Simulation summary

We ran HSE06 on Ti on Si's site near the interface of Si4O5N2 on Si(001) (1.5 Å into the amorphous Si4O5N2 from interface 2, at a site bonded to 1 N + 3 O) (remark: one site in one model; this method missed its lab check) and found that its isotropic HFCC (47Ti) of the atom with the largest spin population, charge state -1 is -24.8 MHz.